Computed values

| crystal | space group | theory | remark | result |
|---|---|---|---|---|
| tetragonal W2ZnSi3 | P4mm | DFT-LDA | - | calculated band gap 0.00 eV |
| La2Cu2GeAl | P-6m2 | r²SCAN | - | volume 22.9 Å³ per atom |
| CsRb4I5 | Immm | optB88-vdW | - | calculated band gap 3.66 eV |
| monoclinic LaCO | C2/m | GGA-PBEsol | without LO-TO splitting | highest zone-center phonon frequency 1874 cm⁻¹ |
| AgBiF4 | P4/mmm | HSE | - | calculated band gap 3.76 eV |
| rhombohedral HgAsP | R3m | MACE-MPA-0 (machine-learned potential) | doubtful: it relaxed to a cell whose proportions differ from the given one's by over 8% | bulk modulus 24 GPa |
| tetragonal Ti6In2N | P4/mmm | MACE-MPA-0 (machine-learned potential) | - | elastic constant C44 87.81 GPa; Poisson's ratio (Hill average) 0.287; longitudinal speed of sound in a polycrystal 5.517 km/s; transverse speed of sound in a polycrystal 3.016 km/s; elastic Debye temperature 394.4 K |
| cubic ordered Zn0.25Hg0.75Te | P-43m | GGA-PBEsol | - | lowest optical phonon at the zone centre (negative if imaginary) 19.24 cm⁻¹; mean lattice thermal conductivity at 300 K 1.647 W/(m K); mean lattice thermal conductivity at 300 K with a single isotope of each element 1.652 W/(m K) |
| cubic In4LaY | F-43m | GGA-PBEsol | - | volume 25.4 Å³ per atom |
| tetragonal Ti2Ru | I4/mmm | r²SCAN | - | density 7.180 g/cm³; mean distance to the nearest neighbour 2.643 Å; lattice constant a 3.076 Å; lattice constant c 9.621 Å; shortest distance from Ru to another atom 2.643 Å |
| Li2YLuS4 | I-4m2 | PET-MAD-S 1.6+D3(BJ) (machine-learned potential) | - | shear modulus (Hill average) 42.10 GPa; Young's modulus (Hill average) 101.8 GPa; highest zone-centre vibration of the computed cell 312.2 cm⁻¹; energy of mixing from LiLuS2 and LiYS2 in the I41/amd structure 4.587 meV/atom; Poisson's ratio (Hill average) 0.209; longitudinal speed of sound in a polycrystal 5.161 km/s |
| cubic RbNa2As | Fm-3m | HSE | - | mean electron effective mass 0.10 electron masses |
| Sc2TiRh3 | P4/mmm | GGA-PBEsol | - | density of states within about 0.2 eV of the Fermi level 0.710 states/eV per atom; Drude plasma energy (mean over directions) 4.504 eV; Drude plasma energy (in the basal plane) 4.082 eV; Drude plasma energy (along c) 5.247 eV; resistivity times mean free path, ρλ (mean over directions) 10.33 10⁻¹⁶ Ω m²; resistivity times mean free path, ρλ (in the basal plane) 11.82 10⁻¹⁶ Ω m² |
| CaAu3B | P4mm | AM05 | - | density of states within about 0.2 eV of the Fermi level 0.247 states/eV per atom |
| hexagonal ZrNbAlC | P63mc | r²SCAN | - | density of states within about 0.2 eV of the Fermi level 0.332 states/eV per atom |
| rhombohedral Sc2GeSe4 | R-3m | r2SCAN+D3(BJ) | - | lattice constant a 3.699 Å; lattice constant c 45.20 Å; density 4.450 g/cm³; mean distance to the nearest neighbour 2.566 Å |